Calculated properties

Task: estimate the harmonic transition-state theory on r2SCAN+rVV10//rev-vdW-DF2 result for the reaction Ru(PhEt)(chd)* → Ru(chd)* + PhEt* on Ru(0001) precovered with 5.0 O per nm² (1.59 nm² cell, PhEt: ethylbenzene, chd: 1,3-cyclohexadiene) (remark: the same calculation in rev-vdW-DF2 missed its lab check on clean surfaces' barriers; any barrier to entering the layer is left out; DFT didn't follow the whole path; the saddle is mainly another motion than the bond's breaking; may be too fast, as any rise to the separated fragments isn't counted).
Answer: log₁₀ of the reaction probability per gas-surface collision at 300 °C, without blocking by the layer 0.0

Task: estimate the harmonic transition-state theory on optB88-vdW//rev-vdW-DF2 result for the reaction CO* → C* + O* on Mo(110) precovered with 10.7 O per nm² (1.12 nm² cell) (remark: the same calculation in rev-vdW-DF2 missed its lab check on clean surfaces' barriers; the layer has a lower arrangement that the search missed; the layer rearranges into a higher form than its reference, and a lower one may exist; any barrier to entering the layer is left out).
Answer: log₁₀ of the reaction probability per gas-surface collision at 300 °C, without blocking by the layer -0.9

Q: What does harmonic transition-state theory on RPBE//rev-vdW-DF2 give for the conversion of surface-bound O2 to 2 O adatoms on the Ir(111) facet with an EtCp surface density of 1.2 per nm² (cell cross-section 1.61 nm^2) (remark: any barrier to entering the layer is left out)?
A: The log₁₀ of the reaction probability per gas-surface collision at 300 °C, without blocking by the layer is 0.0.